hybrid DFT (HSE06) predicts that the complex formed by zirconium-site tantalum and zirconium-site calcium in m-ZrO2 (charge 0, spin 1/2, about C1 symmetry, nucleus: O with 2 Zr at 2.13 to 2.22 Å and 1 Ca at 2.28 Å, with the most spin) (remark: this charge is never the stable one) has a principal ¹⁷O hyperfine value (smallest in size) of 83.3 MHz, a principal ¹⁷O hyperfine value (middle in size) of 84.4 MHz, a principal ¹⁷O hyperfine value (largest in size) of -290 MHz and a core-polarization part of the isotropic ¹⁷O hyperfine coupling of 106 MHz. DFT (r2SCAN) predicts that Zn at the symmetric Σ9 (114)[1-10] tilt GB in W (bcc) (substituting for W, 2.35 solute atoms per nm²) has a shortest Zn-W distance of 2.58 Å, a Bader charge of the Zn solute of -0.39 e and an expansion normal to the boundary, relative to the clean one of -0.15 Å.